Simulation summary

formula & symmetry & case & theory & result & experiment \\
\hline
Mn$_{8}$Sb$_{15}$O$_{33}$As & Pm & - & r2SCAN+U & formation energy -1.66 eV per atom & - \\
AlAgMn$_{2}$ & P4/mmm & (001) surface, slab: large & RPBE & E$_{ad}$ of H using RPBE -0.39 eV; E$_{ad}$ of N using RPBE -1.62 eV; difference in energy of adsorption (H minus N) at the GGA-RPBE level 1.22 eV & - \\
titanium niobium oxide & C2/m & - & r2SCAN+U & mass per unit volume 4.28 g/cm^3; E$_{compound}$ − E$_{competing}$ phases 22 meV atom⁻¹ & density = 4.34 g/cm³ (monoclinic) \\
Mo2TcSi & P42/n & - & DFT (PBEsol) & bulk modulus B$_{0}$ 260 GPa & - \\
BaSi$_{4}$O$_{9}$ & P321 & (10$\bar{1}$0) surface & r2SCAN meta-GGA & surface energy per unit area 2.96 J/m^2 & - \\
K2Sr3Ti4O11F2 & I4/mmm & - & HSE06 hybrid DFT & calculated E$_{g}$ 3.02 eV & - \\
BaCaMgWO6 & P1, triclinic & - & r2SCAN meta-GGA & shear modulus 77.7 GPa; Young's modulus of elasticity 197 GPa & - \\
CALYO & Cmcm & - & G₀W₀@r2SCAN (with r2SCAN's spin-orbit coupling added) & calculated smallest direct gap from G0W0 with spin-orbit coupling 5.94 eV; calculated direct QP gap minus fundamental QP gap (G_0W_0, SOC included) 0.00 eV & - \\